Simulation summary

| Crystal | Space group | Case | Theory | Result |
|---|---|---|---|---|
| Na2UO4 | Pbam | +3% shear strain between [010] and [100] | DFT (PBEsol) | lowest ω_opt(Γ) (< 0 if imaginary) 55.65 cm-1; orientationally averaged electronic relative permittivity ε_r,∞ 3.835; zero-frequency electronic refractive index (directional average) 1.958 |
| CuMoSe4 | P-1 | - | DFT (PBEsol) | lowest ω_opt(Γ) (< 0 if imaginary) 66.72 cm-1 |
| WTaCo8Al2 | P3m1 | - | PET-OMat-S (machine-learned potential) | lowest ω_opt(Γ) (< 0 if imaginary) 75.21 cm-1 |
| HgCd2SSe2 | Imm2 | - | DFT (PBEsol) | lowest ω_opt(Γ) (< 0 if imaginary) 28.10 cm-1 |